DFT results

With r2SCAN+rVV10, we obtain for the band of the Si-H stretch of SiH bonded to Ge and two Si (one mode per cell) beside the reacting site before the step AsH3(g) → AsH2* + H* (at two bonded surface atoms (bare Ge and bare Ge)) on otherwise H-terminated Si(110) (1.3 nm² cell) a harmonic wavenumber of 2129 cm-1, an anharmonic wavenumber (Morse estimate) of 2048 cm-1 and a harmonic wavenumber with D in place of H of 1531 cm-1.
Calculations on Sc at the Hf position next to W at the Hf position (ScHf–WHf) in monoclinic HfO$_{2}$ (space group P2$_{1}$/c) (charge 0, spin 1/2, about C1 symmetry, nucleus: Sc with 7 O at 2.05 to 2.31 Å, part of the defect, 3.26 Å from the atom with the most spin) with DD-PBE0 on HSE06 geometries yield a net spin on the atom (in its Voronoi cell) of 0.002 electrons.
Calculations on C at the O position (CO) in corundum-type Ga$_{2}$O$_{3}$ (charge -1, 1 unpaired electron, no free-carrier scattering, 1e20 defects/cm³, averaged over directions) with r2SCAN + T-matrix and Boltzmann transport (remark: this method missed its lab check on dopants that give free carriers; the defect's scattering is probably a little low; leaves out scattering by the defect's spin or reorientation; the change in the bonds probably reaches beyond the atoms calculated) yield a lattice thermal conductivity at 200 K of 25.6 W/(m K), a lattice thermal conductivity at 400 K of 11.2 W/(m K) and a lattice thermal conductivity at 600 K of 7.35 W/(m K).
With HSE06 ΔSCF on r2SCAN geometries, we obtain for an O atom (neighbours Zn at 1.90 Å (which has 4 O), In at 2.05 Å (5 O), In at 2.21 Å (4 O), In at 2.38 Å (6 O); 2.36 Å from the defect) at an O vacancy (charge 0; the missing O was bonded to 3 In; nearest metals In at 1.8 Å, In at 1.9 Å, In at 2.4 Å, Zn at 3.0 Å and In at 3.8 Å) in non-crystalline In-Zn oxide of metal composition In:Zn = 5:1 (remark: not checked against measurements; a learned potential made the glass) a core-level O 1s binding-energy shift (relative to its element's mean in the defect-free film) of 0.44 eV.
Calculations on the band of the bend of CH bonded to two C and Ru (mixed with the C-C stretch of CH bonded to two C and Ru; the 5th highest in wavenumber of 7 such; 7 modes per cell) at the reacting site after the step RuCp2 → C10H9Ru* + H* (RuCp2 dissociates at a C-H bond of a ring) on Ir(111), with a quarter layer of O in fcc hollows (2×2) (1.0 nm² cell) with r2SCAN+rVV10 (remark: not checked against measurements; the product may have lower forms) yield an infrared intensity (per cell, field normal to the surface) of 4.3 km/mol.
Calculations on the reaction Si2Cl6* → SiCl2SiCl3* + Cl* on Co/Si-terminated CoSi(100) precovered with 6.8 Cl per nm² (1.17 nm² cell) with rev-vdW-DF2 (remark: this method missed its lab check on clean surfaces' barriers; it binds differently on the clean surface) yield an energy of the transition state less that on the clean surface, both relative to the gas of 3.38 eV.
Calculations on a terminal O atom attached to only one Si near the a-SiO$_{2}$/monolayer MoS$_{2}$ heterointerface (0.8 Å into the amorphous SiO2 from interface 2) with HISS (remark: one site in one model; includes a wider rearrangement of the stack; the same calculation in HSE06 missed its lab check) yield a transition level above valence band of monolayer MoS2 (+1/-1) of 0.93 eV.
With r2SCAN meta-GGA, we obtain for the metal with the most spin at an O vacancy holding one H (charge 0; with one electron trapped on metals) in non-crystalline Ga-Zn oxide of metal composition Ga:Zn = 1:1 (remark: not checked against measurements; a learned potential made the glass; this method's Ga and In couplings were 30 to 70% too small in two measured radicals; the isotropic part lacks core polarization; such forms are almost never the stable ones; some sites may ionize in a larger cell) an isotropic ⁶⁹Ga hyperfine coupling (mean over 24 sites where that is Ga) of 2290 MHz, an isotropic ⁶⁹Ga hyperfine coupling (lowest of 24 sites where that is Ga) of 636 MHz, an isotropic ⁶⁹Ga hyperfine coupling (highest of 24 sites where that is Ga) of 4256 MHz and a scatter (1σ) of the isotropic ⁶⁹Ga hyperfine coupling (over 24 sites where that is Ga) of 934 MHz.